Simulation summary

| Compound | Space group | Case | Theory | Result |
|---|---|---|---|---|
| tantalum niobium germanide (TaNbGe) | #107 | on the lattice of TaNbSn | r2SCAN meta-GGA | resistivity times mean free path, ρλ (in the basal plane) 18.28 10⁻¹⁶ Ω m²; resistivity times mean free path, ρλ (along c) 13.91 10⁻¹⁶ Ω m² |
| Ti2PtCuAl2 intermetallic | #187 | - | DFT (PBEsol) | resistivity times mean free path, ρλ (in the basal plane) 24.23 10⁻¹⁶ Ω m²; resistivity times mean free path, ρλ (along c) 4.635 10⁻¹⁶ Ω m²; Poisson's ratio (Hill average) 0.324; longitudinal speed of sound in a polycrystal 5.507 km/s; transverse speed of sound in a polycrystal 2.811 km/s; elastic Debye temperature 382.8 K |
| Ag2CuIn intermetallic | #139 | on the lattice of Pd2CuIn | DFT (PBEsol) | resistivity times mean free path, ρλ (in the basal plane) 8.351 10⁻¹⁶ Ω m²; resistivity times mean free path, ρλ (along c) 7.705 10⁻¹⁶ Ω m² |
| CuRh2Zn | I-4m2 | - | r2SCAN meta-GGA | resistivity times mean free path, ρλ (in the basal plane) 14.27 10⁻¹⁶ Ω m²; resistivity times mean free path, ρλ (along c) 18.20 10⁻¹⁶ Ω m² |
| WRuNi2 | I-4m2 | - | r2SCAN meta-GGA | resistivity times mean free path, ρλ (in the basal plane) 11.92 10⁻¹⁶ Ω m²; resistivity times mean free path, ρλ (along c) 7.738 10⁻¹⁶ Ω m² |
| silver gallium telluride (AgGaTe2) | #166 | - | DFT (PBEsol) | resistivity times mean free path, ρλ (in the basal plane) 10.82 10⁻¹⁶ Ω m²; resistivity times mean free path, ρλ (along c) 12.25 10⁻¹⁶ Ω m² |
| ZnZrNi2 intermetallic | #123 | - | r2SCAN meta-GGA | resistivity times mean free path, ρλ (in the basal plane) 9.173 10⁻¹⁶ Ω m²; resistivity times mean free path, ρλ (along c) 10.43 10⁻¹⁶ Ω m² |
| vanadium palladium silicide (VPdSi2) | #123 | - | SG4 | resistivity times mean free path, ρλ (in the basal plane) 7.408 10⁻¹⁶ Ω m²; resistivity times mean free path, ρλ (along c) 10.52 10⁻¹⁶ Ω m² |
| alpha-Zr | P63/mmc | - | r2SCAN meta-GGA | resistivity times mean free path, ρλ (in the basal plane) 16.89 10⁻¹⁶ Ω m²; resistivity times mean free path, ρλ (along c) 11.67 10⁻¹⁶ Ω m² |
| Y3Mg2In intermetallic | #123 | - | DFT (PBEsol) | resistivity times mean free path, ρλ (in the basal plane) 14.21 10⁻¹⁶ Ω m²; resistivity times mean free path, ρλ (along c) 23.23 10⁻¹⁶ Ω m²; Poisson's ratio (Hill average) 0.270; longitudinal speed of sound in a polycrystal 4.382 km/s; transverse speed of sound in a polycrystal 2.459 km/s; elastic Debye temperature 274.5 K |
| ScZn2 intermetallic | #191 | - | DFT (PBEsol) | resistivity times mean free path, ρλ (in the basal plane) 11.57 10⁻¹⁶ Ω m²; resistivity times mean free path, ρλ (along c) 6.383 10⁻¹⁶ Ω m²; Poisson's ratio (Hill average) 0.231; longitudinal speed of sound in a polycrystal 5.286 km/s; transverse speed of sound in a polycrystal 3.126 km/s; elastic Debye temperature 403.5 K |
| PdCu3 intermetallic | #139 | - | BEEF-vdW | resistivity times mean free path, ρλ (in the basal plane) 9.210 10⁻¹⁶ Ω m²; resistivity times mean free path, ρλ (along c) 7.838 10⁻¹⁶ Ω m² |
| zirconium arsenide (ZrAs) | #160 | - | DFT (PBEsol) | resistivity times mean free path, ρλ (in the basal plane) 43.54 10⁻¹⁶ Ω m²; resistivity times mean free path, ρλ (along c) 71.35 10⁻¹⁶ Ω m²; energy relative to the P63/mmc structure 34.71 meV/atom |
| BaGaSi | P-6m2 | on the lattice of BaCuSi | DFT (PBEsol) | resistivity times mean free path, ρλ (in the basal plane) 15.52 10⁻¹⁶ Ω m²; resistivity times mean free path, ρλ (along c) 45.13 10⁻¹⁶ Ω m² |
| Sc2CuIn intermetallic | #123 | - | r2SCAN meta-GGA | resistivity times mean free path, ρλ (in the basal plane) 12.43 10⁻¹⁶ Ω m²; resistivity times mean free path, ρλ (along c) 17.60 10⁻¹⁶ Ω m² |
| BaIrNiGa intermetallic | #160 | - | r²SCAN+rVV10 | resistivity times mean free path, ρλ (in the basal plane) 28.06 10⁻¹⁶ Ω m²; resistivity times mean free path, ρλ (along c) 93.59 10⁻¹⁶ Ω m² |
| La2Ir | P-3m1 | - | vdW-DF | resistivity times mean free path, ρλ (in the basal plane) 17.29 10⁻¹⁶ Ω m²; resistivity times mean free path, ρλ (along c) 18.36 10⁻¹⁶ Ω m² |
| platinum gallium germanide (Pt4GaGe) | #123 | - | DFT (PBEsol) | resistivity times mean free path, ρλ (in the basal plane) 17.79 10⁻¹⁶ Ω m²; resistivity times mean free path, ρλ (along c) 17.75 10⁻¹⁶ Ω m²; Poisson's ratio (Hill average) 0.349; longitudinal speed of sound in a polycrystal 4.331 km/s; transverse speed of sound in a polycrystal 2.085 km/s; elastic Debye temperature 275.8 K |
| Ti3AuAl2 intermetallic | #123 | - | optPBE-vdW | resistivity times mean free path, ρλ (in the basal plane) 8.290 10⁻¹⁶ Ω m²; resistivity times mean free path, ρλ (along c) 17.80 10⁻¹⁶ Ω m²; Poisson's ratio (Hill average) 0.289; longitudinal speed of sound in a polycrystal 5.477 km/s; transverse speed of sound in a polycrystal 2.986 km/s; elastic Debye temperature 389.1 K |
| In2NiCu intermetallic | #123 | - | r2SCAN meta-GGA | resistivity times mean free path, ρλ (in the basal plane) 11.11 10⁻¹⁶ Ω m²; resistivity times mean free path, ρλ (along c) 11.70 10⁻¹⁶ Ω m² |
| Zr2GaN | R-3m | on the lattice of Ti2GaN | DFT (PBEsol) | resistivity times mean free path, ρλ (in the basal plane) 14.42 10⁻¹⁶ Ω m²; resistivity times mean free path, ρλ (along c) 15.39 10⁻¹⁶ Ω m² |
| AgCuZnAl intermetallic | #99 | - | r2SCAN meta-GGA | resistivity times mean free path, ρλ (in the basal plane) 10.89 10⁻¹⁶ Ω m²; resistivity times mean free path, ρλ (along c) 14.40 10⁻¹⁶ Ω m² |
| Pd3Zn | P-6m2 | - | r2SCAN meta-GGA | resistivity times mean free path, ρλ (in the basal plane) 7.818 10⁻¹⁶ Ω m²; resistivity times mean free path, ρλ (along c) 15.52 10⁻¹⁶ Ω m² |
| LaLu2Zn intermetallic | #99 | on the lattice of LaSc2Zn | r2SCAN meta-GGA | resistivity times mean free path, ρλ (in the basal plane) 13.99 10⁻¹⁶ Ω m²; resistivity times mean free path, ρλ (along c) 27.58 10⁻¹⁶ Ω m² |